Computed values

TiO2(B) (C2/m), (100) surface, 5.9 Å film by LAK -> ionization potential 8.31 eV [observed: TiO2 (anatase, I41/amd): ionisation energy = 7.3 eV (valence band maximum relative to vacuum)]